DFT results

Crystal, Case, Theory, Remark, Harmonic frequency [1/cm]
amorphous SiO2 with 4.1 OH/nm², "band of the O-H stretch of OH bonded to Si (one mode per cell) at the reacting site before the step O-H* + O-Hf(OH)3* → (O)2Hf(OH)2* + H2O (earlier: HfCl4 binds at O-H and loses Cl as HCl, then H2O replaces the grafted group's Cl with OH, releasing HCl (three times)), in-plane cell area of 1.5 nm²", rev-vdW-DF2, "such values missed their lab check in r2SCAN+rVV10; one small patch, and a learned potential made the glass", 3705